Simulation summary

[r²SCAN+U] CaMn₃V₄O₁₂ [C2/m]: unscreened plasma frequency = 0.41 eV, rms electron group velocity at E_F = 1.48 ×10⁵ m/s, resistivity–mean free path product (ρλ) = 476 ×10⁻¹⁶ Ω m², ħω_p,min = 0.15 eV, largest principal plasma frequency = 0.54 eV, ρλ product along the best axis = 280 ×10⁻¹⁶ Ω m²
[r²SCAN+rVV10] SrCaIrGa [R3m]: unscreened plasma frequency = 3.46 eV, rms electron group velocity at E_F = 4.73 ×10⁵ m/s, resistivity–mean free path product (ρλ) = 20.8 ×10⁻¹⁶ Ω m², ħω_p,min = 3.14 eV, largest principal plasma frequency = 3.61 eV, ρλ product along the best axis = 20.1 ×10⁻¹⁶ Ω m²
[r²SCAN] La₂IrPd [Amm2]: unscreened plasma frequency = 4.42 eV, rms electron group velocity at E_F = 5.87 ×10⁵ m/s, resistivity–mean free path product (ρλ) = 15.2 ×10⁻¹⁶ Ω m², ħω_p,min = 3.97 eV, largest principal plasma frequency = 4.67 eV, ρλ product along the best axis = 13.6 ×10⁻¹⁶ Ω m²
[r²SCAN] CaHfNi₂ [P4/mmm]: unscreened plasma frequency = 4.58 eV, rms electron group velocity at E_F = 4.89 ×10⁵ m/s, resistivity–mean free path product (ρλ) = 12.0 ×10⁻¹⁶ Ω m², ħω_p,min = 3.93 eV, largest principal plasma frequency = 4.88 eV, ρλ product along the best axis = 11.1 ×10⁻¹⁶ Ω m²
[r²SCAN] Sc₂Mn₃Fe [Cmcm]: unscreened plasma frequency = 2.13 eV, rms electron group velocity at E_F = 2.36 ×10⁵ m/s, resistivity–mean free path product (ρλ) = 28.3 ×10⁻¹⁶ Ω m², ħω_p,min = 1.71 eV, largest principal plasma frequency = 2.33 eV, ρλ product along the best axis = 24.0 ×10⁻¹⁶ Ω m²
[r²SCAN] Ti₂GaB₂ [Cmmm]: unscreened plasma frequency = 3.39 eV, rms electron group velocity at E_F = 3.97 ×10⁵ m/s, resistivity–mean free path product (ρλ) = 17.9 ×10⁻¹⁶ Ω m², ħω_p,min = 2.78 eV, largest principal plasma frequency = 4.11 eV, ρλ product along the best axis = 12.1 ×10⁻¹⁶ Ω m²
[r²SCAN] ThNi2 [P6/mmm]: unscreened plasma frequency = 4.62 eV, rms electron group velocity at E_F = 3.66 ×10⁵ m/s, resistivity–mean free path product (ρλ) = 9.44 ×10⁻¹⁶ Ω m², ħω_p,min = 4.54 eV, largest principal plasma frequency = 4.79 eV, ρλ product along the best axis = 9.43 ×10⁻¹⁶ Ω m²
[r²SCAN] Y3IrAu2Zn3 [P-62m]: unscreened plasma frequency = 3.80 eV, rms electron group velocity at E_F = 3.78 ×10⁵ m/s, resistivity–mean free path product (ρλ) = 14.1 ×10⁻¹⁶ Ω m², ħω_p,min = 3.12 eV, largest principal plasma frequency = 4.89 eV, ρλ product along the best axis = 8.96 ×10⁻¹⁶ Ω m²